Computed values

When NO-covered Al-terminated RuAl(100) (1.07 nm² cell) is calculated with rev-vdW-DF2 (remark: at best metastable in rev-vdW-DF2), the work function at a coverage of 3.7 per nm² is 4.83 eV, the Δq_Bader per adsorbate (mean, negative for electron gain) at 3.7 nm⁻² is -2.40 e, the work function at a coverage of 7.4 per nm² is 5.58 eV, the Δq_Bader per adsorbate (mean, negative for electron gain) at 7.4 nm⁻² is -2.33 e, the work function at a coverage of 8.4 per nm² is 5.74 eV and the Δq_Bader per adsorbate (mean, negative for electron gain) at 8.4 nm⁻² is -2.33 e. We ran PBEsol on rescaled r2SCAN geometries on a freestanding [110]-oriented nanowire, 1.09 nm in diameter, of Ta [Im-3m, #229] (24 atoms per repeat) (remark: this method missed its lab check on elements' work functions) and found that its Φ is 3.75 eV.